a-InGaZnO4 cooled at a rate of 270 × 10¹² K/s, Ga atom (bonded to 4 O; 3.55 Å from the defect) at an O vacancy (charge 0; the missing O was bonded to 2 In, 1 Ga and 1 Zn; nearest metals Zn at 1.8 Å, In at 1.9 Å, In at 2.7 Å, Ga at 3.3 Å and Ga at 3.5 Å) / DFT (r2SCAN) (remark: not checked against measurements; a learned potential made the glass; includes a lasting rearrangement of the glass; with the core hole its sign may differ) / initial-state gallium 1s core-electron binding energy minus its mean value in the film without defects: -0.08 eV / Ga 1s binding energy shift in the initial-state approximation, relative to the same atom without the defect: -0.17 eV